gas-phase protolysis Pt(CH3)3Cp + N2H4 → Pt(NH2NH)(CH3)2Cp + CH4; PBE0-D3(BJ)//ωB97X-D3(BJ) (remark: the same calculation in ωB97M-V missed its lab check on transition metals' reaction enthalpies); enthalpy change of the reaction at 298 K: -1.5 kJ/mol
vapor-phase conversion of NbH3Cl2 and AlH3 into NbH4Cl and AlH2Cl by exchange of ligands; PBE0-D3(BJ)//ωB97X-D3(BJ) (remark: not checked against measurements); enthalpy change of the reaction at 298 K: 49.2 kJ/mol
gas-phase insertion reaction of SiF2 with IrCl(CO)3 giving Ir(SiClF2)(CO)3; r²SCAN-D4//ωB97X-D3(BJ) (remark: the same calculation in ωB97M-V missed its lab check on transition metals' reaction enthalpies); enthalpy change of the reaction at 298 K: -232.0 kJ/mol
protonolysis reaction WBr4F(g) + HF(g) → WBr3F2(g) + HBr(g); r²SCAN-D4//ωB97X-D3(BJ) (remark: the same calculation in ωB97M-V missed its lab check on transition metals' reaction enthalpies; strong spin-orbit coupling is left out); enthalpy change of the reaction at 298 K: -21.2 kJ/mol
gas-phase silylation Ti(N(CH3)2)2Cl2 + Si2H6 → Ti(N(CH3)2)(SiH3)Cl2 + SiH3N(CH3)2; PBE0-D3(BJ)//ωB97X-D3(BJ) (remark: not checked against measurements); enthalpy change of the reaction at 298 K: 70.8 kJ/mol
the gas-phase ligand exchange MoHCp(CO)3 + Zn(C2H5)2 → Mo(C2H5)Cp(CO)3 + ZnH(C2H5); PBE0-D3(BJ)//ωB97X-D3(BJ) (remark: not checked against measurements); enthalpy change of the reaction at 298 K: 57.7 kJ/mol
gas-phase insertion reaction of SiF2 with GeH4 giving GeH3SiHF2; PW6B95-D3(BJ)//ωB97X-D3(BJ); enthalpy change of the reaction at 298 K: -132.7 kJ/mol
oxidative addition reaction Rh(CH2CHCH2)(CO)2 + N2H4 → Rh(CH2CHCH2)(NH2)2(CO)2 in the gas phase; CCSD(T)//ωB97X-D3(BJ) (remark: the same calculation in ωB97M-V missed its lab check on transition metals' reaction enthalpies; a species has a lower, rearranged form); enthalpy change of the reaction at 298 K: 20.4 kJ/mol